DFT results

* In-Ga-Zn oxide (amorphous, 1:1:2 metal atomic ratio), Zn atom (bonded to 4 O at 1.92 to 2.06 Å), defect-free, quenched sample 8: r²SCAN (remark: such values missed their lab check; a learned potential made the glass) ⁶⁷Zn NQCC (C_Q) 14.7 MHz, quadrupolar asymmetry parameter η<sub>Q</sub> 0.26
* indium zinc oxide (amorphous, 1 In per 5 Zn), Zn atom (bonded to 4 O; 3.57 Å from the defect) (the lower in coupling of 2 such) at an O vacancy (charge 0; the missing O was bonded to 1 In and 3 Zn; nearest metals Zn at 1.7 Å, Zn at 1.7 Å, Zn at 1.7 Å, In at 2.5 Å and In at 3.4 Å): r²SCAN (remark: such values missed their lab check; a learned potential made the glass) ⁶⁷Zn NQCC (C_Q) 15.9 MHz, quadrupolar asymmetry parameter η<sub>Q</sub> 0.67
* gallium zinc oxide (amorphous, 1 Ga per 2 Zn), Zn atom (with a share of the trapped electrons; neighbours O at 2.08 and 2.21 Å; H at 1.69 Å; nearest metal Ga at 2.52 Å; 1.36 Å from the defect) at an O vacancy holding one H (charge -1; as H on metal; the missing O was bonded to 1 Ga and 2 Zn; nearest metals Zn at 1.4 Å, Ga at 1.6 Å, Zn at 2.3 Å, Zn at 3.2 Å and Zn at 3.3 Å): r²SCAN (remark: such values missed their lab check; a learned potential made the glass; metals trap two of the electrons, and in HSE06 such forms are almost never as stable as charge +1) ⁶⁷Zn NQCC (C_Q) 24.6 MHz, quadrupolar asymmetry parameter η<sub>Q</sub> 0.69
* amorphous Ga-Zn oxide (Ga:Zn = 2:1), Zn atom (bonded to 4 O; 3.27 Å from the defect) at an O vacancy (charge +2; the missing O was bonded to 2 Ga and 1 Zn; nearest metals Zn at 1.9 Å, Ga at 1.9 Å, Ga at 3.0 Å, Zn at 3.3 Å and Ga at 3.5 Å): LAK on r2SCAN geometries (remark: such values missed their lab check; a learned potential made the glass) ⁶⁷Zn NQCC (C_Q) 26.2 MHz
* amorphous In-Ga-Zn oxide (In:Ga:Zn = 3:1:1), Zn atom (bonded to 4 O at 1.91 to 2.07 Å), defect-free, quenched sample 8: HSE06 on r2SCAN geometries (remark: such values missed their lab check; a learned potential made the glass) ⁶⁷Zn NQCC (C_Q) -24.8 MHz
* indium zinc oxide (amorphous, 1 In per 2 Zn), Zn atom (bonded to 3 O and 1 H; to 3 O without the defect; 1.70 Å from the defect) at an O vacancy holding one H (charge +1; as H on metal; the missing O was bonded to 1 In and 3 Zn; nearest metals Zn at 1.9 Å, Zn at 2.0 Å, In at 2.3 Å, Zn at 2.6 Å and Zn at 3.4 Å): HSE06 on r2SCAN geometries (remark: such values missed their lab check; a learned potential made the glass; the sign means little, as η is near 1) ⁶⁷Zn NQCC (C_Q) 26.6 MHz
* In-Ga-Zn oxide (amorphous, 1:3:6 metal atomic ratio), Zn atom (bonded to 4 O at 1.94 to 2.03 Å), defect-free, quenched sample 5: r²SCAN (remark: such values missed their lab check; a learned potential made the glass) ⁶⁷Zn NQCC (C_Q) -21.2 MHz, quadrupolar asymmetry parameter η<sub>Q</sub> 0.55
* indium zinc oxide (amorphous, 1 In per 1 Zn), Zn atom (bonded to 5 O; 3.90 Å from the defect) at interstitial H (charge -1; as H on metal; nearest metals In at 1.8 Å, In at 1.9 Å, Zn at 2.9 Å, Zn at 3.0 Å and Zn at 3.2 Å): r²SCAN (remark: such values missed their lab check; a learned potential made the glass; usually not the lowest form at this charge) ⁶⁷Zn NQCC (C_Q) -20.8 MHz, quadrupolar asymmetry parameter η<sub>Q</sub> 0.54